{"compound": "Co7Cu", "space_group": "Fm-3m", "system": "fixed Pd7Cu cell", "method": "PBEsol", "elastic constant C44 [GPa]": 38.46, "largest spin moment on one atom [μB]": 1.858, "Poisson's ratio (Hill average)": 0.138, "longitudinal speed of sound in a polycrystal [km/s]": 3.071, "transverse speed of sound in a polycrystal [km/s]": 1.990, "elastic Debye temperature [K]": 268.4}
{"compound": "MnAl (manganese aluminum)", "space_group": "Pm-3m", "system": "-0.75% axial strain in the [111] direction", "method": "LDA", "density of states within about 0.2 eV of the Fermi level [states/eV per atom]": 1.113, "mean Fermi velocity [10⁵ m/s]": 2.680, "spin polarisation near the Fermi level [%]": -82.10, "largest spin moment on one atom [μB]": 1.717, "energy relative to the unstrained cell [meV/atom]": 0.627, "uniaxial stress, positive in tension [GPa]": -2.289, "experiment": "unstrained MnAl (τ, P4/mmm): ordered moment = 1.94 μB (for Mn)"}
{"compound": "C8H6Te2", "space_group": "P21/c", "method": "TASK", "calculated band gap [eV]": 2.62}
{"compound": "Ti3AuIn2", "space_group": "P4/mmm", "system": "fixed Sc3AuIn2 cell", "method": "r2SCAN", "net moment [μB per atom]": 0.72}